DFT results

trigonal ordered In0.75Ga0.25Se0.75S0.25 [P3m1, trigonal], Pb dopant on a Ga site (Pb_Ga), 1 in 4
functional: r2SCAN+D3(BJ)
substitutional energy: 1.40 eV

rhombohedral TiSiC2 [R3m, rhombohedral], Hf dopant on a Ti site (Hf_Ti), under -1% of biaxial strain in the (0001) plane (on the ordered crystal's own axes), 1 in 16
functional: MACE-MPA-0 (machine-learned potential)
substitutional energy: 0.42 eV

hexagonal TaMoSe4 [P-6m2, hexagonal], Bi dopant on a Se site (Bi_Se) (next to 3 Mo), 1 in 16
functional: PET-OMat-S (machine-learned potential)
remark: doubtful: it includes the strain energy of another functional's geometry
substitutional energy: 1.60 eV

trigonal MoVS2Se2 [P3m1, trigonal], Sb dopant on a Se site (Sb_Se) (next to 3 Mo), 1 in 8
functional: PBE+D3(BJ)
substitutional energy: 1.75 eV

Pd [Fm-3m], Fe substituting for Pd, 1 in 27
functional: PBEsol
substitutional energy: 1.01 eV

NiMn [P4/mmm], Hg substituting for Ni, 1 in 18
functional: r2SCAN+rVV10
remark: doubtful: it includes the strain energy of another functional's geometry
substitutional energy: 2.21 eV

Ta6C2N [P312], Se substituting for C (site 1 of 2), 1 in 6
functional: r2SCAN
substitutional energy: 4.35 eV

trigonal ZrN [P-3m1, trigonal], C dopant on a N site (C_N), 1 in 18
functional: MACE-MPA-0 (machine-learned potential)
substitutional energy: 1.73 eV

W3MoSe7Te [Cm], Sb substituting for W (site 1 of 3), 1 in 6
functional: vdW-DF2
remark: doubtful: it includes the strain energy of another functional's geometry
substitutional energy: 3.41 eV

hexagonal ordered Ta0.4Nb0.6N [P-6m2, hexagonal], Mo dopant on a Ta site (Mo_Ta), 1 in 8
functional: r2SCAN
substitutional energy: 1.45 eV

chalcostibite CuSbS2 [Pnma], Pb substituting for Sb, 1 in 8
functional: PET-MAD-S 1.6 (machine-learned potential)
substitutional energy: -0.57 eV

cubic Ag [Fm-3m, cubic], substitutional Au atom (Au_Ag), 1 in 27
functional: r2SCAN
remark: doubtful: it includes the strain energy of another functional's geometry
substitutional energy: -0.24 eV

monoclinic Pb4SnSe5 [C2/m, monoclinic], Li dopant on a Pb site (Li_Pb) (site 1 of 2), 1 in 12
functional: RPBE
remark: doubtful: it includes the strain energy of another functional's geometry
substitutional energy: -0.44 eV

Y2CO [R-3m], N substituting for O, 1 in 7
functional: SevenNet-l3i5 (machine-learned potential)
substitutional energy: 3.27 eV

Mg7Ti [P-6m2], Ag substituting for Mg (site 1 of 3), 1 in 21
functional: BLYP
remark: doubtful: it includes the strain energy of another functional's geometry
substitutional energy: -0.40 eV

monoclinic Na3Ag2Cl5 [C2/m, monoclinic], Mg dopant on a Na site (Mg_Na) (site 1 of 2), 1 in 9
functional: PBE
remark: doubtful
substitutional energy: 1.37 eV

PtInGa [F-43m], Ag substituting for In, 1 in 8
functional: PET-OMAD-S (machine-learned potential)
substitutional energy: 1.08 eV

trigonal HfZr2S2Se4 [P3m1, trigonal], As dopant on a Se site (As_Se) (site 3 of 4), 1 in 16
functional: PET-MAD-S 1.6+D3(BJ) (machine-learned potential)
substitutional energy: 2.18 eV

hexagonal Li3Bi [P6_3/mmc, hexagonal], Sb dopant on a Bi site (Sb_Bi), 1 in 6
functional: LDA
substitutional energy: -0.38 eV

CoSi2 [R-3m], Pt substituting for Co, under -1% of biaxial strain in the (111) plane, 1 in 8
functional: PET-OMat-S (machine-learned potential)
substitutional energy: 0.09 eV

tetragonal Zn2TiO4 [P4_322, tetragonal], Sb dopant on a Ti site (Sb_Ti), 1 in 4
functional: PBEsol
remark: doubtful: two programs disagree under PBEsol
substitutional energy: 5.71 eV

tsumoite (BiTe), I dopant on a Te site (I_Te) (site 3 of 3), 1 in 18
functional: r2SCAN
remark: doubtful: it includes the strain energy of another functional's geometry
substitutional energy: 0.27 eV

tetragonal ordered AlP0.25As0.5Sb0.25 [P-42m, tetragonal], N dopant on a P site (N_P), 1 in 8
functional: SevenNet-0 (machine-learned potential)
substitutional energy: 0.43 eV

hexagonal BaAlSi [P-6m2, hexagonal], Ca dopant on a Ba site (Ca_Ba), 1 in 8
functional: revTPSS
remark: doubtful: it includes the strain energy of another functional's geometry
substitutional energy: 0.26 eV

greenockite (CdS), In dopant on a Cd site (In_Cd), 1 in 18
functional: PBEsol
remark: doubtful: it includes the strain energy of another functional's geometry
substitutional energy: 0.80 eV

InGa3Al2P6 [Pmm2], Zn substituting for Al, 1 in 4
functional: PBEsol
remark: doubtful
substitutional energy: 1.31 eV

TiAl [P-6m2], Sc substituting for Ti, 1 in 18
functional: MACE-MPA-0 (machine-learned potential)
substitutional energy: 0.32 eV

orthorhombic ordered MoS0.5Se1.5 [Pmn2_1, orthorhombic], Cl dopant on a Se site (Cl_Se) (site 1 of 3), 1 in 12
functional: LDA
remark: doubtful: it includes the strain energy of another functional's geometry
substitutional energy: 0.45 eV

MAX-phase Zr2InN, Zn dopant on an In site (Zn_In), 1 in 8
functional: PBEsol
substitutional energy: 0.56 eV

Pt3Se4Te2 [P3m1], In substituting for Pt (site 3 of 3), 1 in 12
functional: PBE
remark: doubtful: it includes the strain energy of another functional's geometry
substitutional energy: -0.35 eV

YScInN3 [I4mm], Si substituting for N (next to 4 In, 1 Sc and 1 Y), 1 in 15
functional: LDA
remark: doubtful: it includes the strain energy of another functional's geometry
substitutional energy: 4.75 eV

rhombohedral ordered GaP0.75As0.25 [R-3m, rhombohedral], Si dopant on an As site (Si_As), 1 in 4
functional: vdW-DF2
remark: doubtful: it includes the strain energy of another functional's geometry
substitutional energy: 0.81 eV